| compound | space group | functional | result |
|---|---|---|---|
| CoNi | C2/m | r2SCAN | imaginary dielectric function ε2 (interband only) at 0.5 eV 60; imaginary dielectric function ε2 (interband only) at 0.75 eV 50; imaginary dielectric function ε2 (interband only) at 1 eV 39; imaginary dielectric function ε2 (interband only) at 1.25 eV 29; imaginary dielectric function ε2 (interband only) at 1.5 eV 24; imaginary dielectric function ε2 (interband only) at 2 eV 20 |
| ZnSbO2Br | P21/m | r2SCAN+rVV10 | absolute value of eQV_zz/h at the antimony nucleus 394 MHz; highest-frequency Sb NQR line 116 MHz; EFG tensor eigenvalue Vzz for Br 27.3 ×10²¹ V/m²; EFG asymmetry parameter η at the Br site 0.15; absolute value of eQV_zz/h at the bromine nucleus 204 MHz; highest-frequency Br NQR line 102 MHz |
| Cs2RbPuO5 | Immm | r2SCAN+U | calculated band gap 1.98 eV |
| Y6PtGe2Se3 | C2/m | r2SCAN+rVV10 | formation energy per atom -1.62 eV atom⁻¹ |
| LaSnSb3 | Pbcm | r2SCAN+rVV10 | n(Sn 5p) per atom summed over filled states 2.1; n(Sb 5s) per atom summed over filled states 1.7; occupied Sb 5s band center relative to the Fermi level -9.18 eV; n(Sb 5p) per atom summed over filled states 3.3; occupied Sb 5p band center relative to the Fermi level -2.69 eV |
| Sr6N3H2I | P-3m1 | r2SCAN | absolute value of eQV_zz/h at the iodine nucleus 379 MHz; highest-frequency I NQR line 114 MHz |
| Ni2AsSe2 | P63/mmc | r2SCAN+rVV10 | mean Bader charge on nickel atoms 0.30 e; mean Bader charge on arsenic atoms -0.01 e; mean Bader charge on selenium atoms -0.29 e |
| sodium zinc arsenate | P63 | r2SCAN | 11 component of the elastic stiffness tensor in Voigt notation 97.4 GPa; 12 component of the elastic stiffness tensor in Voigt notation 45.3 GPa; 13 component of the elastic stiffness tensor in Voigt notation 18.1 GPa; 33 component of the elastic stiffness tensor in Voigt notation 56.0 GPa; 44 component of the elastic stiffness tensor in Voigt notation 20.8 GPa |
| ScNiSi2 | Immm | r2SCAN | g(EF) 0.36 per eV per atom |
| Co2C | Pnnm | r2SCAN | n(Co 3d) per atom summed over filled states 7.7; occupied Co 3d band center relative to the Fermi level -2.13 eV; n(C 2p) per atom summed over filled states 3.4; occupied C 2p band center relative to the Fermi level -5.77 eV |
| K2MgV2O7 | P42/mnm | HSE06 | calculated band gap 5.32 eV |
| Rh3Si2 | P-3m1 | r2SCAN | free-carrier plasma frequency 5.42 eV; Fermi velocity vF (rms) 8.25 ×10⁵ m/s; resistivity–mean free path product (ρλ) 14.4 ×10⁻¹⁶ Ω m²; minimum unscreened plasma frequency 4.71 eV; ħω_p (max) 5.75 eV; resistivity scaling figure of merit ρλ for the best axis 13.0 ×10⁻¹⁶ Ω m² |